Calculated properties

AsTeS2 (P1, No. 1) / G0W0 from r2SCAN (with r2SCAN's spin-orbit coupling added) / computed least direct gap by G0W0 with spin-orbit coupling: 1.87 eV / computed excess of the least direct gap over the band gap by G0W0 with spin-orbit coupling: 0.08 eV
ordered PbW0.5Mo0.5O4 (I-4, No. 82) / G0W0 from r2SCAN (with r2SCAN's spin-orbit coupling added) / computed least direct gap by G0W0 with spin-orbit coupling: 4.49 eV / computed excess of the least direct gap over the band gap by G0W0 with spin-orbit coupling: 0.15 eV
gallium antimonate (P21212, No. 18) / G0W0 from r2SCAN (with r2SCAN's spin-orbit coupling added) / computed least direct gap by G0W0 with spin-orbit coupling: 3.97 eV / computed excess of the least direct gap over the band gap by G0W0 with spin-orbit coupling: 0.00 eV
NaBe4NbO7 (P63mc, No. 186) / G0W0 from r2SCAN (with r2SCAN's spin-orbit coupling added) / computed least direct gap by G0W0 with spin-orbit coupling: 5.72 eV / computed excess of the least direct gap over the band gap by G0W0 with spin-orbit coupling: 0.00 eV